First-principles data

ω-columbium (space group P6/mmm); r²SCAN; calculated energy band gap: 0.00 eV [lab value: Nb (phase not stated): band gap 0 eV (a metal, no gap)]
trigonal CuMnSe2 (space group P3m1); LDA; calculated energy band gap: 0.00 eV